Computed values

Task: estimate the HSE06 result for a Vac(Ga)^0 center in GaAl2As3 (space group P3m1, trigonal) (under +1% of biaxial strain in the (0001) plane ({111} on the underlying cubic axes), 54-atom cell).
Answer: calculated energy gap between occupied and unoccupied states 0.258 eV and maximum local spin moment 0.288 μ_B

Task: estimate the vdW-DF-C09 result for WRuO4 (010) (space group Cmmm, orthorhombic) (3.4 Å film).
Answer: electron work function 5.86 eV

Task: estimate the PBEsol result for a Vac(Zn)^0 center in MgCd2ZnO4 (space group Amm2, orthorhombic) (32-atom cell, from the pure elements).
Answer: E_form 5.86 eV

Task: estimate the PBE+D3(BJ) result for a Vac(Bi)^0 center in BiF5 (space group I4/m, tetragonal) (24-atom cell, Bi-rich).
Answer: E_form 11.57 eV